Simulation summary

* ZrGe2Si3N8 in Pm, neutral N vacancy (site 8 of 8), 42-atom cell: r2SCAN+rVV10 (remark: doubtful) computed widest gap near the Fermi level 0.899 eV
* AlNi in #12: WC (remark: doubtful: it includes the strain energy of another functional's geometry) formation energy -0.6 eV per atom [lab value: AlNi (CsCl type, Pm-3m): formation enthalpy -0.614 eV/atom (298 K)]
* Mg2Zn3O5 in #160, fluorine incorporated on the oxygen sublattice (F_O) (site 4 of 5), 1-in-15 replacement: SevenNet-0 (machine-learned potential) substitution energy 0.1 eV
* In2Ga2P3As in R3m, Pb substituting for In (next to 4 P), 1 in 8: LAK (remark: doubtful: it includes the strain energy of another functional's geometry) substitution energy 2.1 eV